First-principles data

Q: What does HSE06 give for CsZnInP₂(010) in C2/m (4.2 Å slab)?
A: The calculated band gap is 2.09 eV.

Q: What does HSEsol give for Cd4As5P3 in P1?
A: The calculated band gap is 1.83 eV.